{"compound": "PtBr2", "space_group": "P21/c", "method": "r²SCAN", "static relative permittivity": 6.2}